We ran DFT (r2SCAN) on Nb2CS MAX phase and found that its interband contribution to ε_2 at 0.5 eV is 52, its interband contribution to ε_2 at 0.75 eV is 48, its interband contribution to ε_2 at 1 eV is 49, its interband contribution to ε_2 at 1.25 eV is 52, its interband contribution to ε_2 at 1.5 eV is 33 and its interband contribution to ε_2 at 2 eV is 15.

We ran r²SCAN+rVV10 on Rb3VS3 in P21/c and found that its V/N is 30.1 A^3/atom.

We ran DFT (r2SCAN) on La2PdZn in P2_1/m, No. 11 and found that its mean Bader charge on lanthanum atoms is 1.24 e, its mean Bader charge on palladium atoms is -1.56 e and its mean Bader charge on zinc atoms is -0.92 e.

We ran DFT (r2SCAN) on La5NiIn2 in Pbam, No. 55 and found that its ΔE_f is -0.42 eV per atom.